HZO (space group No. 7), V(Zr) center, polar orthorhombic phase, Hf and Zr in alternate (001) planes, charge -3, spin 1/2, about C1 symmetry, nucleus: Zr with 7 O at 2.01 to 2.28 Å, 2.13 Å from the atom with the most spin by HSE06 (remark: this charge is never the stable one; the isotropic part lacks core polarization) → axial ⁹¹Zr hyperfine coupling b (A∥ = a + 2b) -1.23 MHz